| compound | symmetry | theory | result |
|---|---|---|---|
| Br$_4$MgSr | #10 | r²SCAN with spin–orbit coupling | r2SCAN+SOC band gap 4.29 eV |
| Am$_2$Hf$_2$O$_7$ pyrochlore | - | DFT-r2SCAN | Am magnetic moment 5.41 μB |